Calculations on the (11-20) surface of TaWN2 [P3m1] (6.1 Å film) with PBEsol yield a surface energy γ of 1.47 J m⁻².